Computed values

| formula | space group | theory | result |
|---|---|---|---|
| C6H10CdN4O8S2 | P2_1/c, monoclinic | r²SCAN+rVV10 | electrons per atom (filled shells, N 2p) 3.4; band centre from the valence band top (filled shells, N 2p) -4.76 eV; electrons per atom (filled shells, H 1s) 0.5; band centre from the valence band top (filled shells, H 1s) -6.76 eV; electrons per atom (filled shells, S 3p) 1.5; band centre from the valence band top (filled shells, S 3p) -6.85 eV |
| Y4CoAg | C2/c, monoclinic | r2SCAN meta-GGA | electrons per atom (filled shells, Y 4d) 2.1; band centre from the Fermi level (filled shells, Y 4d) -1.40 eV; electrons per atom (filled shells, Co 3d) 7.9; band centre from the Fermi level (filled shells, Co 3d) -1.90 eV; electrons per atom (filled shells, Ag 4d) 9.7; band centre from the Fermi level (filled shells, Ag 4d) -5.17 eV |
| YNbC2 | Pnma | r2SCAN meta-GGA | electrons per atom (filled shells, Y 4d) 1.9; electrons per atom (filled shells, Nb 4d) 3.8; electrons per atom (filled shells, C 2p) 3.2; band centre from the Fermi level (filled shells, C 2p) -2.81 eV |
| Tl2GeS3 | C2/m, monoclinic | r²SCAN+rVV10 | electrons per atom (filled shells, Tl 6s) 1.8; band centre from the valence band top (filled shells, Tl 6s) -4.25 eV; electrons per atom (filled shells, Tl 6p) 1.0; electrons per atom (filled shells, Ge 4s) 1.2; band centre from the valence band top (filled shells, Ge 4s) -10.22 eV; electrons per atom (filled shells, Ge 4p) 2.2 |
| BaAgP | P-6m2, hexagonal | r²SCAN+rVV10 | electrons per atom (filled shells, Ba 5p) 6.0; band centre from the valence band top (filled shells, Ba 5p) -13.91 eV; electrons per atom (filled shells, Ag 4d) 9.8; band centre from the valence band top (filled shells, Ag 4d) -5.39 eV; electrons per atom (filled shells, P 3p) 4.6; band centre from the valence band top (filled shells, P 3p) -2.54 eV |
| Ca3Pd9B2As | P-3m1 | r2SCAN meta-GGA | electrons per atom (filled shells, As 4p) 4.0; band centre from the Fermi level (filled shells, As 4p) -3.73 eV |
| La3Pt7Ga4 | C2/m, monoclinic | r2SCAN meta-GGA | electrons per atom (filled shells, Ga 4s) 1.2; band centre from the Fermi level (filled shells, Ga 4s) -6.82 eV; electrons per atom (filled shells, Ga 4p) 2.1; band centre from the Fermi level (filled shells, Ga 4p) -3.49 eV |
| Ta4NiAs | I422, tetragonal | r2SCAN meta-GGA | electrons per atom (filled shells, Ta 5d) 4.1; band centre from the Fermi level (filled shells, Ta 5d) -2.48 eV; electrons per atom (filled shells, Ni 3d) 8.7; band centre from the Fermi level (filled shells, Ni 3d) -2.70 eV; electrons per atom (filled shells, As 4s) 1.4; band centre from the Fermi level (filled shells, As 4s) -13.34 eV |
| La2Mg2Rh4B | I4/mmm, tetragonal | r2SCAN meta-GGA | electrons per atom (filled shells, B 2p) 2.6; band centre from the Fermi level (filled shells, B 2p) -4.23 eV |
| Hf2OsH2 | I4/mmm, tetragonal | r2SCAN meta-GGA | electrons per atom (filled shells, Hf 5d) 3.0; band centre from the Fermi level (filled shells, Hf 5d) -3.40 eV; electrons per atom (filled shells, Os 5d) 6.9; band centre from the Fermi level (filled shells, Os 5d) -3.00 eV; electrons per atom (filled shells, H 1s) 1.2; band centre from the Fermi level (filled shells, H 1s) -6.53 eV |
| Ca3Rh2Au | P4/mmm, tetragonal | r2SCAN meta-GGA | electrons per atom (filled shells, Rh 4d) 9.0; band centre from the Fermi level (filled shells, Rh 4d) -1.47 eV; electrons per atom (filled shells, Au 5d) 9.9; band centre from the Fermi level (filled shells, Au 5d) -4.60 eV |
| C14H17BrCl2N2S | P-1, triclinic | r²SCAN+rVV10 | electrons per atom (filled shells, C 2p) 2.8; band centre from the valence band top (filled shells, C 2p) -4.89 eV; electrons per atom (filled shells, H 1s) 0.6; band centre from the valence band top (filled shells, H 1s) -5.27 eV; electrons per atom (filled shells, N 2p) 3.7; band centre from the valence band top (filled shells, N 2p) -6.40 eV |